Computed values

1. appearance of F⁺ from gaseous GeF₃(OH) under electron impact (co-products: GeF₂(OH) + 2 e⁻): PBE0-D3(BJ)//ωB97X-D3(BJ) (remark: not checked against measurements) thermochemical threshold at 0 K 22.58 eV
2. the gas-phase ion-pair formation e⁻ + SiF2Cl → SiF2⁺ + Cl⁻ + e⁻: B2GP-PLYP-D3(BJ)//ωB97X-D3(BJ) (remark: not checked against measurements) thermochemical threshold at 0 K 9.76 eV
3. gas-phase electron-impact dissociative ionization e + C₂F₅CN → CF₂CF₂CN⁺ + F + 2e, parent molecule: pentafluoropropionitrile: CCSD(T)//ωB97X-D3(BJ) thermochemical threshold at 0 K 14.76 eV
4. appearance of F⁺ from gaseous GeF(OH)₃ under electron impact (co-products: Ge(OH)₃ + 2 e⁻): r2SCAN-D4//ωB97X-D3(BJ) (remark: not checked against measurements) thermochemical threshold at 0 K 22.87 eV
5. dipolar dissociation (DD) channel e⁻ + CF₃CH₂CF₃ → F⁻ + [CF₃CH₂CF₂]⁺ + e⁻ (gas phase), parent molecule: 1,1,1,3,3,3-hexafluoropropane: PBE0-D3(BJ)//ωB97X-D3(BJ) (remark: not checked against measurements) thermochemical threshold at 0 K 10.26 eV
6. fragmentation of gaseous Ge(SH)₄ into Ge(SH)₃ and SH⁻ upon electron capture: CCSD(T)//ωB97X-D3(BJ) (remark: not checked against measurements) thermochemical threshold at 0 K 0.87 eV
7. gas-phase dissociative electron attachment e⁻ + C6H5Cl → Ph + Cl⁻, parent molecule: chlorobenzene: ωB97M-V//ωB97X-D3(BJ) (remark: not checked against measurements) thermochemical threshold at 0 K 0.62 eV
8. the gas-phase dissociative ionization e⁻ + RhH(CO)2 → Rh(CO)2 + H⁺ + 2 e⁻: r2SCAN-D4//ωB97X-D3(BJ) (remark: not checked against measurements) thermochemical threshold at 0 K 16.48 eV